Simulation summary

When Ag3CaGe [P4mm] (lattice fixed to that of CaPd3Ge) is calculated with hybrid DFT (HSE06), the near-Fermi-level density of states (DOS, window half-width ≈ 0.2 eV) is 0.351 states/eV per atom.
We ran DFT (r2SCAN) on PdNiZr4 [P4/mmm] and found that its near-Fermi-level density of states (DOS, window half-width ≈ 0.2 eV) is 0.766 states/eV per atom.
When RuPt [R-3m] is calculated with DFT (LDA), the near-Fermi-level density of states (DOS, window half-width ≈ 0.2 eV) is 1.334 states/eV per atom and the ⟨vF⟩ is 4.541 10⁵ m/s.
When AgCuSc2 [P4/mmm] is calculated with DFT (r2SCAN) (remark: doubtful), the near-Fermi-level density of states (DOS, window half-width ≈ 0.2 eV) is 0.695 states/eV per atom and the ⟨vF⟩ is 4.075 10⁵ m/s.
When Cu3V [Fm-3m] is calculated with DFT (PBEsol), the near-Fermi-level density of states (DOS, window half-width ≈ 0.2 eV) is 0.550 states/eV per atom, the ⟨vF⟩ is 2.807 10⁵ m/s, the modulus of rigidity (Hill average) is 59.93 GPa, the Hill Young's modulus EH is 162.1 GPa, the isotropically averaged Drude plasma energy is 3.254 eV and the directionally averaged resistivity–mean free path product is 14.49 10⁻¹⁶ Ω m².
When ordered ZrS1.5Te0.5 [P3m1] is calculated with LAK, the near-Fermi-level density of states (DOS, window half-width ≈ 0.2 eV) is 0.201 states/eV per atom.
We ran DFT (LDA) on Hf2OSe [P6_3/mmc] and found that its near-Fermi-level density of states (DOS, window half-width ≈ 0.2 eV) is 0.299 states/eV per atom.
We ran PBEsol+SOC on ordered MnCd0.5Zn0.5O2 [I-42m] (remark: not the ground state) and found that its near-Fermi-level density of states (DOS, window half-width ≈ 0.2 eV) is 0.207 states/eV per atom, its largest on-site spin moment is 4.292 Bohr magnetons and its magnitude of the largest atomic orbital magnetic moment is 0.004 Bohr magnetons.
We ran HSE12s+SOC on CoTaGe [P6_3mc] (remark: doubtful: the average over energy may be far from the value at the Fermi level itself, and can even change the other way) and found that its near-Fermi-level density of states (DOS, window half-width ≈ 0.2 eV) is 0.220 states/eV per atom.
When Al3CuCa2 [R-3m] is calculated with hybrid DFT (HSE06), the near-Fermi-level density of states (DOS, window half-width ≈ 0.2 eV) is 0.394 states/eV per atom.
When Al4Cu5W [P4/mmm] (lattice fixed to that of WRu5Al4) is calculated with hybrid DFT (HSE06), the near-Fermi-level density of states (DOS, window half-width ≈ 0.2 eV) is 0.215 states/eV per atom.
We ran TM on FeTaF6 [Fm-3m] (-2% uniaxial strain along [001]) and found that its near-Fermi-level density of states (DOS, window half-width ≈ 0.2 eV) is 0.350 states/eV per atom, its spin polarisation in the vicinity of the Fermi level is -100 % and its largest on-site spin moment is 3.451 Bohr magnetons.
We ran mTASK on Cu5In [C2/m] and found that its near-Fermi-level density of states (DOS, window half-width ≈ 0.2 eV) is 0.273 states/eV per atom.
We ran DFT (PBEsol) on InBNAs [R3m] (+1.5% shear strain between [1-100] and [0001]) and found that its near-Fermi-level density of states (DOS, window half-width ≈ 0.2 eV) is 0.043 states/eV per atom, its total energy per atom referenced to zero strain is 0.455 meV per atom and its τ_shear is 0.656 GPa.
We ran LDA (VWN) on MoTaSi [P-62m] and found that its near-Fermi-level density of states (DOS, window half-width ≈ 0.2 eV) is 0.364 states/eV per atom.
When WHf2SSe5 [P3m1] is calculated with r2SCAN+rVV10, the near-Fermi-level density of states (DOS, window half-width ≈ 0.2 eV) is 0.211 states/eV per atom.